DFT results

According to LDA, cubic Ga2InSn (Fm-3m) has an average vF of 13.27 10⁵ m/s. At the OFR2 level, PdAu3 (I4/mmm) (remark: doubtful) shows an average vF of 9.765 10⁵ m/s. At the LAK level, ScNb2Si (P4/mmm) (remark: doubtful) shows an average vF of 3.144 10⁵ m/s. According to MS2, TaMoCo2 (Pmmm) (remark: doubtful) has an average vF of 3.874 10⁵ m/s. At the TM level, hexagonal GeNi2Sb (P-6m2) shows an average vF of 6.498 10⁵ m/s. According to HISS, rhombohedral Al2CuNi (R3m) (remark: doubtful) has an average vF of 8.402 10⁵ m/s. According to HSE06, tetragonal ordered PdIn0.5Al0.5 (P4/mmm) (remark: doubtful) has an average vF of 10.61 10⁵ m/s. According to LDA, tetragonal ordered W0.5Mo0.5Pt (P4/mmm) (at the lattice parameters of WMoRh2) (remark: doubtful) has an average vF of 3.806 10⁵ m/s. According to optB88-vdW, cubic tungsten carbide (at the lattice parameters of TiC) (remark: doubtful) has an average vF of 7.351 10⁵ m/s. According to r²SCAN, orthorhombic Hf2NTa (Cmmm) (remark: doubtful) has an average vF of 4.495 10⁵ m/s. According to LAK, tetragonal CuSnZr2 (P4/mmm) (at the lattice parameters of Ti2CuSn) (remark: doubtful) has an average vF of 3.810 10⁵ m/s. According to HSE06, tetragonal BiGa2Sr (P4/mmm) (at the lattice parameters of SrSn2Bi) (remark: doubtful) has an average vF of 6.840 10⁵ m/s. According to LDA, cubic Ca2PdPt (Fm-3m) (remark: doubtful) has an average vF of 5.338 10⁵ m/s. At the WC level, tetragonal AlGa2Ge (P4/mmm) (remark: doubtful) shows an average vF of 11.26 10⁵ m/s. According to PBEsol, L12 AgPt3 has an average vF of 4.334 10⁵ m/s. At the r²SCAN level, orthorhombic AuSb2Sn (Cmmm) (at 2 gigapascals) shows an average vF of 9.878 10⁵ m/s. At the HSE06 level, tetragonal AgIn (P4/nmm) (remark: doubtful) shows an average vF of 10.82 10⁵ m/s. According to mBEEF, AlLa2Y (I-4m2) has an average vF of 2.730 10⁵ m/s. According to HSE06, tetragonal CdGaZn2 (P4/mmm) (remark: doubtful) has an average vF of 13.95 10⁵ m/s. According to PBEsol, MgAu2Ga (P4/mmm) (remark: doubtful) has an average vF of 11.73 10⁵ m/s. At the PBEsol level, tetragonal AlGa2 (P4/mmm) shows an average vF of 10.67 10⁵ m/s, a Drude plasma energy ħω_p averaged over directions of 10.89 eV, an in-plane Drude plasma frequency of 10.74 eV, a Drude plasma energy ħω_p along the c axis of 11.19 eV, a direction-averaged resistivity scaling figure of merit (ρ0λ) of 5.916 10⁻¹⁶ Ω m² and a ρ0λ within the basal plane of 6.006 10⁻¹⁶ Ω m². At the LDA level, cubic MgPdRhY (F-43m) (at the lattice parameters of MgYPdAu) shows an average vF of 4.673 10⁵ m/s. At the PBEsol level, tetragonal InIrY2 (P4/mmm) (remark: doubtful) shows an average vF of 3.405 10⁵ m/s. According to OFR2, CsCl-type ZnZr (remark: doubtful) has an average vF of 2.686 10⁵ m/s and a Drude plasma energy ħω_p averaged over directions of 1.769 eV. At the r2SCAN-L level, cubic AuInMg2 (Fm-3m) (remark: doubtful) shows an average vF of 13.26 10⁵ m/s. According to MS2, tetragonal GaMgPt2 (P4/mmm) (remark: doubtful) has an average vF of 10.37 10⁵ m/s. At the HSE06 level, tetragonal CaLa2Zn (P4/mmm) (remark: doubtful) shows an average vF of 3.318 10⁵ m/s. At the PBEsol level, rhombohedral ordered ScTe0.5S0.5 (R3m) (-2% (11-20) biaxial strain) shows an average vF of 2.831 10⁵ m/s, a strain energy per atom of 9.584 meV atom⁻¹ and an avg. in-plane stress (+ = tension) of -3.851 GPa. At the PBEsol+SOC level, hexagonal AgGeHf (P-6m2) (remark: doubtful) shows an average vF of 2.838 10⁵ m/s. According to HISS, trigonal PtZn2 (P-3m1) (remark: doubtful) has an average vF of 11.05 10⁵ m/s. At the PBEsol level, tetragonal Pt2W (I4/mmm) (remark: doubtful) shows an average vF of 2.313 10⁵ m/s. According to WC, rhombohedral Au (gold) (R-3m) (remark: doubtful) has an average vF of 12.45 10⁵ m/s.